compound & method & result \\
\hline
SiH3OH adsorbed on Ru/Si-terminated CsCl-type RuSi(110) & rev-vdW-DF2 & smallest bond length between Si of the adsorbate and Ru of the surface 2.46 Å; smallest bond length between H of the adsorbate and Ru of the surface 1.67 Å; length of the O–H bond in the adsorbed state 0.97 Å; length of the O–Si bond in the adsorbed state 1.65 Å; longest Si-H bond length in the adsorbate 1.84 Å \\
Si(CH3)(OH)(ads) on Ru(0001) & rev-vdW-DF2 & smallest bond length between Si of the adsorbate and Ru of the surface 2.38 Å; smallest bond length between O of the adsorbate and Ru of the surface 2.25 Å; length of the C–H bond in the adsorbed state 1.10 Å; length of the C–Si bond in the adsorbed state 1.88 Å; length of the Si–O bond in the adsorbed state 1.76 Å; length of the O–H bond in the adsorbed state 0.98 Å \\